Calculated properties

According to r2SCAN meta-GGA, La2Pd4AuAl3 (P-4m2) has a density of states within about 0.4 eV of the Fermi level of 0.584 states/eV per atom.
According to DFT-LDA, orthorhombic GeLaZn (Cmcm) has a density of states within about 0.4 eV of the Fermi level of 0.577 states/eV per atom.
At the DFT-LDA level, Ni3Ag3Sn2 (Pmm2) shows a density of states within about 0.4 eV of the Fermi level of 0.617 states/eV per atom.
According to HSE06 hybrid DFT, Cu on the Zn site in cubic OTi₃Zn₂ (P4₁32) (1 in every 8 substituted) has a density of states within about 0.4 eV of the Fermi level of 0.656 states/eV per atom.
According to HSE06 hybrid DFT, W substituting for Nb in NbNi5 (F-43m) (1 in 4) has a density of states within about 0.4 eV of the Fermi level of 0.474 states/eV per atom.
According to DFT-LDA, hexagonal Co₆Si₆Zr (P6/mmm) (remark: doubtful: the average over energy may be far from the value at the Fermi level itself, and can even change the other way) has a density of states within about 0.4 eV of the Fermi level of 0.645 states/eV per atom.
At the r2SCAN meta-GGA level, Mn on the W site in D019 Ir₃W (dopant: Mn, 25%) shows a density of states within about 0.4 eV of the Fermi level of 0.559 states/eV per atom, a spin polarisation near the Fermi level of 28.74 %, a net spin moment of the cell of 3.815 μB and a largest spin moment on one atom of 3.830 μB.
According to SG4, Te substituting for Se (next to 3 Y) in La3Y2Se6 (C2/m) (1 in 18) has a density of states within about 0.4 eV of the Fermi level of 0.349 states/eV per atom.
At the BLYP level, CoPtCu5 (Cm) shows a density of states within about 0.4 eV of the Fermi level of 0.533 states/eV per atom, a spin polarisation near the Fermi level of -36.87 % and a largest spin moment on one atom of 1.512 μB.
At the BEEF-vdW level, neutral Ti on the Al site (next to 8 Mn and 6 Ti) in trigonal Al₃Mn₄Ti₂ (P3̄m1) (36-site supercell) shows a density of states within about 0.4 eV of the Fermi level of 0.748 states/eV per atom, a spin polarisation near the Fermi level of -47.68 %, a net spin moment of the cell of 11 μB and a largest spin moment on one atom of 1.412 μB.
According to HSE06 hybrid DFT, a neutral Ca-on-Mg antisite (next to 2 Ca and 10 Mg) in CaMg14Zr (P-6m2) (32-atom cell) has a density of states within about 0.4 eV of the Fermi level of 0.466 states/eV per atom.
At the DFT (PBEsol) level, a neutral Ta vacancy in TaNbRu6 (I4/mmm) (32-atom cell) shows a density of states within about 0.4 eV of the Fermi level of 1.160 states/eV per atom.